SevenNet-0 (machine-learned potential) gives LaTiFe4Si4 (space group C2/m) a VRH shear modulus G of 47.14 GPa and an aggregate Young's modulus Y (VRH) of 128.9 GPa.